- CHf2N(010) slab in Pmmn, film 4.6 angstroms in thickness: DFT-PBE electronic density of states near the Fermi level (within about 0.2 eV) 0.353 states/eV per atom
- ReTa(100) slab in Cmmm, film 7.9 angstroms in thickness: DFT (LDA) electronic density of states near the Fermi level (within about 0.2 eV) 1.056 states/eV per atom